| formula | symmetry | case | functional | coherence fraction κ_C/κ_L at 300 K (HSE06 phonon BTE, one element's mass changed) [%] | 4ph share of the total scattering rate of heat-carrying phonons at 300 K (HSE06 phonon BTE, mass substitution on one element) [%] | phonon mean free path at 50% cumulative lattice thermal conductivity at 300 K (BTE, HSE06, one element's mass changed) [nm] | κ_lat(300 K) along the a axis from the BTE with HSE06 force constants and mass substitution on one element [W/(m K)] | HSE06 phonon thermal conductivity in the b direction at 300 K from Boltzmann transport theory with one element's mass artificially altered [W/(m K)] | κ_lat,c (300 K, BTE, HSE06, mass substitution on one element) [W/(m K)] |
|---|---|---|---|---|---|---|---|---|---|
| SrHgHfZrO6 | No. 7 | temperature: 300, mass of: Hg, mass: 260.0 | Boltzmann equation in the hybrid HSE06, with Hg's mass set to 260 | 23.70 | 8.7 | 5.2 | 2.07 | 1.75 | 2.06 |
| PtGeO4 | No. 43 | temperature: 300, mass of: Pt, mass: 72.6 | Boltzmann equation in the hybrid HSE06, with Pt's mass set to 72.6 | 1.13 | 7.0 | 91.0 | 27.81 | 27.81 | 48.79 |
| BeAl2S4 | Fd-3m | temperature: 300, mass of: Al, mass: 52.0 | Boltzmann equation in the hybrid HSE06, with Al's mass set to 52 | 3.75 | 3.8 | 80.3 | 12.58 | 12.58 | 12.58 |
| cubic BaSnO3 | No. 221 | temperature: 300, grain: 20, mass of: O, mass: 4.0 | Boltzmann equation in the hybrid HSE06, with O's mass set to 4 | 3.16 | 9.7 | 19.1 | 13.17 | 13.17 | 13.17 |
| strontium thorium vanadium oxide (SrThV2O8) | No. 82 | temperature: 300, mass of: Sr, mass: 232.0 | Boltzmann equation in the hybrid HSE06, with Sr's mass set to 232 | 9.69 | 4.0 | 29.2 | 3.50 | 3.50 | 2.74 |
| rock-salt MgS | Fm-3m | temperature: 300, mass of: Mg, mass: 4.0 | Boltzmann equation in the hybrid HSE06, with Mg's mass set to 4 | 0.50 | 18.5 | 139.5 | 33.61 | 33.61 | 33.61 |
| lanthanum hafnium oxide (La2HfO5) | No. 62 | temperature: 300, mass of: Hf, mass: 48.0 | Boltzmann equation in the hybrid HSE06, with Hf's mass set to 48 | 10.14 | 4.0 | 55.8 | 3.66 | 6.73 | 3.61 |
| AlC2P | No. 122 | temperature: 300, mass of: Al, mass: 80.0 | Boltzmann equation in the hybrid HSE06, with Al's mass set to 80 | 0.21 | 1.7 | 921.8 | 150.73 | 150.73 | 129.50 |
| B2O3-II | - | temperature: 300, mass of: B, mass: 27.0 | Boltzmann equation in the hybrid HSE06, with B's mass set to 27 | 0.43 | 1.9 | 198.3 | 96.73 | 80.35 | 89.41 |
| Li2BaGa2O2N2 | No. 84 | temperature: 300, mass of: Li, mass: 23.0 | Boltzmann equation in the hybrid HSE06, with Li's mass set to 23 | 8.00 | 8.0 | 20.5 | 2.87 | 2.87 | 7.03 |
| gallium aluminum nitride (GaAl2N3) | No. 36 | temperature: 300, grain: 20, mass of: Ga, mass: 27.0 | Boltzmann equation in the hybrid HSE06, with Ga's mass set to 27 | 0.45 | 2.1 | 418.5 | 241.37 | 254.54 | 255.64 |